[DFT (LDA)] inverse spinel magnesium gallium oxide (Imma), Zn_Ga center (4-fold site), 1 of 16 replaced: calculated largest E_g near the Fermi energy = 2.501 eV, calculated energy separation between the highest filled and lowest empty states = 0.000 eV
[SevenNet-l3i5 (machine-learned potential)] (112̄0) LaY surface (P6̄m2), 5.4 Å thick: surface energy γ = 0.54 J/m2
[DFT (PBE)] GeSi5C6 (P3m1), N substituting for C (site 6 of 6), 1 in 24: substitution energy E_sub = 0.21 eV
[DFT (r2SCAN)] Pb₃Si₅ (Pmm2): electronic density of states near the Fermi level (within about 0.4 eV) = 0.220 states/eV per atom